We ran DFT-HSE06 on the •Ge≡Ge3 defect near the GeO2/Ge(001) interface (0.9 Å into the Ge from interface 1, total charge +1, reaction: Ge-H + H in a bond of the channel → bare Ge + H2) (remark: one path at one site in one model; an end point may not be fully relaxed; more than one step, with one saddle converged; not checked against measurements) and found that its TS energy vs. isolated DB⁰ + H2(g) + h⁺ at the Ge VBM is 1.30 eV.

We ran B2GP-PLYP-D3(BJ)//ωB97X-D3(BJ) on the gas-phase dissociative electron attachment e⁻ + GaHMe2 → GaMe2⁻ + H (remark: not checked against measurements) and found that its 0 K thermochemical threshold energy is 2.42 eV.

We ran rev-vdW-DF2 on splitting of chemisorbed SiCl2N(CH3)2 into adsorbed SiClN(CH3)2 and a chlorine adatom on Si-terminated TaSi2(10-12) (remark: the barrier may be far too high, as the path may not begin at the reactant's lowest pose) and found that its d(Si–Cl) at the transition state for the bond being cleaved is 2.69 Å, its ν_imag of the transition state (magnitude, slab frozen) is 99 1/cm, its q_ads(TS), net Bader charge is -0.88 e and its ΔE_ZPE‡ for the forward reaction is -0.03 eV.

When gaseous AlFBr2 is calculated with ωB97M-V//r2SCAN+rVV10 (remark: only r2SCAN+rVV10 has a lab check's verdict), the energy change on forming the dimer from two monomers, per dimer is -1.95 eV.

We ran PBE0-D3(BJ) on the gas-phase reaction B(OEt)3 → B(OEt)2 + OEt and found that its length of the B-O bond to the dissociating ligand before dissociation is 1.364 Å, its Σ(Wiberg-Mayer bond orders) to the leaving ligand is 1.07, its relaxed stretching force constant of the bond being broken is 605 N/m, its net Bader charge on the leaving group in the reactant is -0.79 e and its electronic dissociation energy to unrelaxed fragments is 567 kJ/mol.

We ran ωB97M-V//PBE0-D3(BJ) on the gas-phase reaction SiCl3(NHtBu) → SiCl3(NH2) + Me2C=CH2 (remark: not checked against measurements) and found that its ΔH_298K for the reaction is 67.6 kJ/mol, its free energy change ΔG for the reaction at 298 K, 1 bar is 11 kJ/mol, its free energy change ΔG for the reaction at 500 K, 1 bar is -29 kJ/mol and its free energy change ΔG for the reaction at 700 K, 1 bar is -70 kJ/mol.

When Gd replacing Si (GdSi) in low quartz (SiO2) is calculated with DFT-HSE06 (remark: the host's gap may be too narrow; not checked against measurements; 4f levels left out), the ε(+/-) − Ev is 1.73 eV and the Ec − ε(+/-) is 6.09 eV.

We ran r2SCAN ΔSCF on r2SCAN+rVV10 geometries on a C atom (in C12H13Ru; bonded to 2 H and 2 C; one of 2 alike) of reacted (benzene)(1,3-cyclohexadiene)ruthenium (split into C12H13Ru (on Al and Ru) and H (on Ru)) on clean RuAl(110) slab (1.00 nm⁻² coverage) (remark: not checked against measurements; other products may be lower; the hole is probably overscreened in this small cell; a charge-transfer final state, so the main line may lie higher) and found that its core-level C 1s binding-energy shift (relative to C bonded to 2 H and 2 C in gaseous Ru(C6H6)(chd), after adding the adsorbate-free surface's work function) is 0.26 eV and its final-state (screening) part of the C 1s shift (relative to C bonded to 2 H and 2 C in gaseous Ru(C6H6)(chd), after adding the adsorbate-free surface's work function) is -1.54 eV.

When the gas-phase negative-ion formation process AgO + e⁻ → O⁻ + Ag is calculated with CCSD(T)//ωB97X-D3(BJ) (remark: not checked against measurements), the 0 K thermochemical threshold energy is 0.54 eV.

We ran r2SCAN with spin–orbit coupling on Cs2In3 [I4/mmm, tetragonal] (r2SCAN-optimized geometry) (remark: its Fermi surface is small, so slight doping could change this greatly; it has a gap, or nearly one, in some functional, so may be no metal) and found that its average Fermi velocity is 4.05 ×10⁵ m/s.

When the gas-phase reaction GeH3(CF3) → GeH2(CF3) + H is calculated with PBE0-D3(BJ), the reaction enthalpy for bond cleavage at 298 K is 344.6 kJ/mol and the ΔS(298 K, 1 bar) for the reaction is 128 J/(mol K).

When the gas-phase reaction Ni(CO)3(PEt3) → Ni(CO)2(PEt3) + CO is calculated with ωB97M-V//PBE0-D3(BJ) (remark: this method missed its lab check; unsure, as CCSD(T) disagrees), the reaction enthalpy for bond cleavage at 298 K is 112.8 kJ/mol, the free energy change ΔG for the reaction at 298 K, 1 bar is 60 kJ/mol, the free energy change ΔG for the reaction at 500 K, 1 bar is 24 kJ/mol and the free energy change ΔG for the reaction at 700 K, 1 bar is -12 kJ/mol.

We ran RPBE on Al at the Σ11 (113)[1-10] symmetric tilt grain boundary in bcc Mo (one solute atom per 0.99 nm²) (remark: only its sign in r2SCAN was checked against measurements) and found that its change in ideal work of separation per segregant atom, Rice-Wang thermodynamic model, segregant at its most favourable site on either fracture surface (negative if embrittling) is -0.54 eV.

We ran r2SCAN+rVV10 on the band of the antisymmetric N-H stretch of hydrogen-bonded NH2 bonded to Si (one mode per cell) at the reacting site before the step N-MoF5* + NH3 → N-MoF4(NH2)* + HF (earlier: MoF6 binds at N-H and loses F as HF; one surface proton had also moved) on β-Si3N4(0001) with 6.0 NH2/nm² and 6.0 NH/nm² (1.5 nm² surface cell) (remark: such values missed their lab check in r2SCAN+rVV10) and found that its harmonic vibrational frequency is 3575 1/cm and its vibrational wavenumber in the harmonic approximation with hydrogen exchanged for deuterium is 2634 1/cm.

When one NH3 molecule in hydrogenated amorphous silicon nitride (SiN:H) with 20% H (modelled as Si44N62H26) (at one cell's lowest site, centred 0.93 Å from the nearest atom of the undisturbed glass, closest contact N to H 1.89 Å) is calculated with r2SCAN+rVV10 (remark: not checked against measurements; the glass is a bond-switching model; for the intact gas, which may also react with the glass; counted from a lower form of the glass), the solution energy (relative to the free gas, negative if bound) is -0.62 eV and the vibrational zero-point contribution to the solution energy E_sol is 0.09 eV.

We ran optB88-vdW//rev-vdW-DF2 on the reaction MoO2Cl* → MoOCl* + O* on Mo/N-terminated β-Mo2N(001) (remark: this method puts whole depositions too far uphill) and found that its reaction energy at infinite separation of the adsorbed species is 0.24 eV.

We ran RPBE + transition-state theory with r2SCAN vibrations on ZrSi [Cmcm, orthorhombic] (Si-rich by 0.2 at.%) (remark: the same calculation in r2SCAN missed its lab check on diffusion in compounds; a lower path may exist) and found that its activation energy for net-transport (non-tracer) diffusion of whole formula units along the b axis at 300 °C is 5.23 eV, its log10 of the mass-transport (not tracer) diffusion coefficient of whole formula units in cm²/s at 100 °C along the b axis is -71.1, its log10 of the mass-transport (not tracer) diffusion coefficient of whole formula units in cm²/s at 300 °C along the b axis is -46.6 and its log10 of the mass-transport (not tracer) diffusion coefficient of whole formula units in cm²/s at 400 °C along the b axis is -39.7.

We ran DFT-r2SCAN on an O atom (bonded to 3 In and 1 Zn; 3.63 Å from the defect) at an O vacancy (charge +2; the missing O was bonded to 1 In and 3 Zn; nearest metals Zn at 2.2 Å, In at 2.3 Å, Zn at 2.5 Å, Zn at 2.5 Å and Zn at 3.4 Å) in amorphous indium gallium zinc oxide with an atomic ratio of In:Ga:Zn = 3:1:2 (remark: such values missed their lab check; a learned potential made the glass) and found that its ¹⁷O quadrupolar coupling constant C_Q is 1.44 MHz and its EFG asymmetry parameter η is 0.76.

We ran r2SCAN+rVV10 on a vacuum-separated ZrO2 (100) slab containing 8 cation planes and constructed from the tetragonal structure (space group P42/nmc) (Miller indices referred to a 3.6 × 3.6 × 5.2 Å cell, under +1.5% biaxial strain, clean surfaces) (remark: not checked against measurements; it may have no barrier to the lower form; only metastable; the k-mesh can miss a band edge) and found that its depth of the bulk conduction band minimum below the mean vacuum level of the two faces is 2.43 eV.

When an O atom (bonded to 1 In and 2 Ga; 3.84 Å from the defect) at an O vacancy holding one H (charge +1; as H on metal; the missing O was bonded to 3 Ga; nearest metals Ga at 1.8 Å, Ga at 2.0 Å, Ga at 2.1 Å, Ga at 2.8 Å and Ga at 3.4 Å) in amorphous indium gallium zinc oxide with an atomic ratio of In:Ga:Zn = 1:4:1 is calculated with DFT-r2SCAN (remark: not checked against measurements; a learned potential made the glass; without the cell's charged background, about 0.2 eV higher per unit of positive charge; with the core hole its sign may differ), the initial-state contribution to the O 1s binding energy shift from the average over O atoms in the defect-free film is 0.17 eV and the initial-state O 1s core-level shift (CLS) from the same atom's binding energy in the pristine structure is 0.33 eV.

We ran PBE0-D3(BJ)/SMD//B3LYP-D4 with no outer waters and a literature proton hydration energy on the reaction [W(OH)3(H2O)3]⁺(aq) ⇌ [W(OH)4(H2O)2](aq) + H⁺(aq) (remark: the same calculation in ωB97M-V/SMD missed its lab check; the method's mean absolute error on like measurements is 4.1 log units) and found that its acid dissociation exponent at 25 °C is 4.2.

When AsH3 adsorbed on hydroxylated m-HfO2(-111), 2.3 terminal + 2.3 bridging OH nm⁻² (0.76 intact molecules per nm²) is calculated with r2SCAN+rVV10, the shortest bond from adsorbate As to surface Hf is 2.99 Å and the maximum change in As–H bond length upon adsorption is -0.015 Å.

We ran DFT-HSE06 on an adatom of Au on free-standing monolayer 2H-MoSe2 (remark: not checked against measurements) and found that its zero-charge defect formation energy, bulk fcc gold reservoir is 2.44 eV.

We ran DFT-PBEsol on polar orthorhombic ZrO2 (space group 29) with cation-site Cd at 6.25% and compensating O vacancies on 3.12% of the O sublattice (zero pressure, one Zr30Cd2O62 SQS) (remark: not checked against measurements) and found that its average high-frequency dielectric constant ε∞ is 5.45.

When a Ga atom (with a share of the trapped electrons; neighbours O at 1.85, 1.88 and 1.90 Å; nearest metal In at 2.62 Å; 1.63 Å from the defect) at an O vacancy (charge 0; the missing O was bonded to 1 In, 1 Ga and 1 Zn; nearest metals In at 1.6 Å, Ga at 1.6 Å, Zn at 2.7 Å, Zn at 3.1 Å and Ga at 3.4 Å) in glassy InGaZnO4 is calculated with r2SCAN ΔSCF (remark: not checked against measurements; a learned potential made the glass), the Ga 2p binding energy relative to the average for gallium in the defect-free film is -0.68 eV.

When a shorted capacitor of polar (Pca21) HfO2 (111) between Al(111) electrodes (6 cation planes thick, fcc Al strained to fit the film, abrupt single-domain model, polarization counted from cubic fluorite, at the interface that the polarization points away from) is calculated with r2SCAN+rVV10 (remark: not checked against measurements), the interplanar distance from the film's interfacial cation layer to the nearest electrode plane is 3.13 Å, the buckling of the interfacial electrode plane is 0.69 Å, the QTAIM charge per unit area on the closer half of the electrode is 2.85 e/nm², the average net Bader charge of the outermost O in the film is -1.44 e and the maximum vertical offset Δz of the film's O from its outermost cations (positive toward the electrode) is 1.15 Å.

We ran RPBE on r2SCAN geometries on Pt migration by the interstitial mechanism in TiAlN2 [I41/amd] (an ordered alloy) (remark: not checked against measurements) and found that its migration energy along [100] is 1.95 eV, its 3D migration barrier is 2.27 eV and its transition-state solution energy of Pt, highest saddle, vs. elemental bulk Pt is 10.68 eV.

When the surface reaction CH3NC(CH3)NCH2* + O* ⟶ CH3NC(CH3)NCH* + OH* on the Ni(111) slab is calculated with RPBE//rev-vdW-DF2 (remark: not checked against measurements), the reaction energy at infinite separation of the adsorbed species is 0.22 eV.

We ran r2SCAN-D4/SMD//B3LYP-D4 with no outer waters on the aqueous conversion of [Sr(OH)(H2O)7]⁺ (distorted square antiprismatic, singlet) to [Sr(OH)(H2O)6]⁺ (pentagonal bipyramidal, singlet) (balanced by liquid water) (remark: not checked against measurements) and found that its standard ΔG at 25 °C is 12.9 kJ/mol.

When splitting of chemisorbed TaHF4 into adsorbed TaF4 and a hydrogen adatom on Al-terminated Al3Ta(110) is calculated with RPBE//rev-vdW-DF2, the activation energy from the adsorbed reactant is 0.26 eV.

When polar orthorhombic HfO2 (space group 29) with cation-site Ca at 3.12% and compensating O vacancies on 1.56% of the O sublattice (coherent with the (111) plane of the polar phase at +3% biaxial strain, in its own most stable orientation, one SQS supercell (Hf31CaO63)) is calculated with DFT-PBEsol (remark: not checked against measurements), the energy referenced to the polar Pca21 film is 0.0 meV per formula unit.

When gaseous W(CO)(N2) (name: carbonyl(dinitrogen)tungsten) is calculated with PBE0-D3(BJ)//ωB97X-D3(BJ) (remark: not checked against measurements), the VDE of the anion is 1.51 eV.